Crystal  Case  Theory  Remark  Shortest W-W bond length in the cluster [angstrom]  Shortest distance to a surface O atom [angstrom]  Cluster charge by Bader (QTAIM) partitioning [e]  Hirshfeld net spin population N↑ − N↓ of the cluster [μB]  Cluster/support interaction energy with the isolated cluster kept at its adsorbed geometry (positive for attraction) [eV]
W_6/SiO₂(101) (α-cristobalite, 4.9 Si-H nm⁻²)  most stable structure that is 3D or stands on the surface  r²SCAN+rVV10  the heaped form may be barely stable, or a saddle  2.33  2.27  0.17  0.1  1.61